[HISS] S vacancy with added Cl near the interface of amorphous HfO2 on monolayer WS2, 1.5 Å into the monolayer WS2 from interface 1 (remark: one site in one model; one charge is only metastable; includes a wider rearrangement of the stack; its depth differs with its charge; the same calculation in HSE06 missed its lab check): Et − EV (-2/-3, ML WS2) = 2.16 eV